bare monoclinic-phase HfO2 (-111) substrate, surface O atom (bonded to 2 Hf, and to Si of the adsorbate; 0.1 Å above the adsorbate-free surface's top heavy atom) beside reacted SiBr4 (split into Br3Si (on Hf and O) and Br (on Hf)), θ = 0.76 nm⁻² | PBEsol ΔSCF on r²SCAN+rVV10 geometries (remark: its lab check passed, but had no case like this; other products may be lower) | O 1s binding energy (referenced to the vacuum level of the adsorbate-free surface, calibrated to one measured line): 537.02 eV | O 1s relative binding energy (substrate line set to zero): 1.37 eV
bare θ-TaN(0001), ending in Ta, O atom (in CH2O; bonded to H and C, and to Ta of the surface) of reacted HCOOH (split into CH2O (on Ta) and O (on Ta)), coverage 1.12 per nm² | PBEsol ΔSCF on r²SCAN+rVV10 geometries (remark: its lab check passed, but had no case like this; the surface is metastable, as it has a lower form; other products may be lower) | O 1s BE (vs. E_F, one-point calibration to experiment): 532.78 eV
Ge(100)-(2×1) with two H atoms per dimer, one at each end, O atom (in HO3Ru; bonded to H and Ru, and to Ge of the surface) of reacted RuO4 (split into GeHO3Ru (with GeH from the slab, on Ge) and O (on Ge)), θ = 0.78 nm⁻² | HSE06 ΔSCF on r²SCAN+rVV10 geometries (remark: its lab check passed, but had no case like this; other products may be lower; less sure, as electrons probably drifted into a level that the hole pulls down) | O 1s binding energy (referenced to the vacuum level of the adsorbate-free surface, calibrated to one measured line): 535.95 eV
orthorhombic Hf0.5Zr0.5O2 sandwiched between W(001) electrodes with 6.0 additional O atoms/nm², O atom (bonded to 1 Al at 1.84 Å, 2 Zr at 2.12 to 2.29 Å and 1 W at 2.31 Å; bonded to the added Al; 1.4 Å outside the electrode's outer plane that the polarization points towards) at Al on W's site (0.6 Å outside the electrode's outer plane that the polarization points towards) in a stack | LAK ΔSCF on r²SCAN geometries (remark: atoms' shifts narrowly missed their lab check; one small model of the interface; the stack has a lower, rebuilt form; the oxide's binding energies are probably too high) | Fermi-level-referenced O 1s binding energy (calibrated with one measured line): 530.58 eV
bare β-Ga2O3(010), surface O atom (bonded to H and 2 Ga; level with the adsorbate-free surface's top heavy atom) beside the adsorbed product of the step NH3 → NH2* + H* (NH3 dissociates at a bond to H), coverage 0.73 per nm² | PBEsol ΔSCF on r²SCAN+rVV10 geometries (remark: its lab check passed, but had no case like this; the surface is metastable, as it has a lower form; the product may have lower forms) | O 1s binding energy (referenced to the vacuum level of the adsorbate-free surface, calibrated to one measured line): 538.54 eV | O 1s relative binding energy (substrate line set to zero): 2.11 eV
amorphous Al2O3 between TaN(001) electrodes with 4.8 more O per nm², O atom (bonded to 1 Si at 1.72 Å and 2 Al at 1.84 Å; bonded to the added Si; 3.9 Å into the amorphous Al2O3 from the electrode's outer plane) at Si on Al's site (2.9 Å into the amorphous Al2O3 from the electrode's outer plane) in a stack | PBEsol ΔSCF on r²SCAN geometries (remark: atoms' shifts narrowly missed their lab check; one small model of the interface; the stack has a lower, rebuilt form; the oxide's binding energies are probably too high) | Fermi-level-referenced O 1s binding energy (calibrated with one measured line): 533.38 eV
low-cristobalite SiO2 (101) facet terminated by single silanols at 4.9/nm², surface O atom (bonded to H and Si, and to Hf of the adsorbate; level with the adsorbate-free surface's top heavy atom) beside the adsorbed product of the step O-Hf(NEtMe)3* + AcOH → O-Hf(NEtMe)2(OAc)* + HNEtMe (earlier: Hf(NEtMe)4 binds at O-H and loses NEtMe as HNEtMe), θ = 0.61 nm⁻² | r²SCAN ΔSCF on r²SCAN+rVV10 geometries (remark: its lab check passed, but had no case like this; the product may have lower forms) | O 1s binding energy (referenced to the vacuum level of the adsorbate-free surface, calibrated to one measured line): 538.84 eV | O 1s relative binding energy (substrate line set to zero): 0.87 eV | ΔBE_initial(O 1s) vs. substrate peak: 0.73 eV | O 1s final-state shift vs. the substrate line: 0.14 eV
bare Pd(111), O atom (in OH; bonded to H, and to 3 Pd of the surface) of the adsorbed product of the step H2O → OH* + H* (H2O dissociates at a bond to H), coverage 0.95 per nm² | RPBE ΔSCF on r²SCAN+rVV10 geometries (remark: the product may have lower forms) | O 1s BE (vs. E_F, one-point calibration to experiment): 530.55 eV